{"compound": "cubic PTO", "space_group": "Pm3̄m", "measured": "PbTiO3 (tetragonal perovskite, P4mm): bulk modulus = 82.4 GPa (298 K, Birch-Murnaghan fit with K0' fixed at 4, high-pressure X-ray diffraction)", "method": "r²SCAN+rVV10", "bulk modulus [GPa]": 198}